Calculated properties

monoclinic In15GaSb16 (#8); r2SCAN+rVV10; volume: 34 Å³/atom
triclinic NbSb7F40 (#2); rev-vdW-DF2; volume: 15 Å³/atom
Mn2ZnN (Cmcm); DFT-r2SCAN; volume: 12 Å³/atom
rhombohedral RbIrS2 (#166); DFT-r2SCAN; volume: 21 Å³/atom